First-principles data

InAlSb2 (space group P-4m2) / SevenNet-0 (machine-learned potential) / volume per atom 33 Å3/atom
Al6PAs5 (space group Pm) / PET-MAD-S 1.6 (machine-learned potential) / bulk elastic modulus 70 GPa
lithium tetraselenophosphate (space group I-42m) / PBE+D3(BJ) (remark: doubtful: it includes the strain energy of another functional's geometry) / E_f -0.8 eV/atom
CdZnSiS4 (space group Imma) / RPBE+D3 / volume per atom 20 Å3/atom
KTlTiF6 (space group P3m1) / PBE / ρ 4.527 g/cm3 / avg. NN distance r_NN 2.135 Å / cell length a 5.942 Å / unit cell dimension c 4.863 Å / mean interatomic distance between potassium and its 12 nearest neighbouring atoms 3.032 Å / mean interatomic distance between thallium and its 12 nearest neighbouring atoms 3.034 Å
HfZrN2 (space group I41/amd), (001) surface, 6.8 Å film / PBE / avg. NN distance r_NN 2.217 Å / z_max − z_min of the slab's atomic positions 4.804 Å / minimum interatomic distance 2.117 Å
GaAlN2(010) surface (space group Pmc21), film 16.3 angstroms in thickness / PBE+D3(BJ) (remark: doubtful: it includes the strain energy of another functional's geometry) / surface energy 2.1 J m-2
AuAg3, film with its surfaces parallel to the (0001) planes, t ≈ 9 Å, outermost Ag atoms replaced with Pd / PBEsol / work function φ 5.3 eV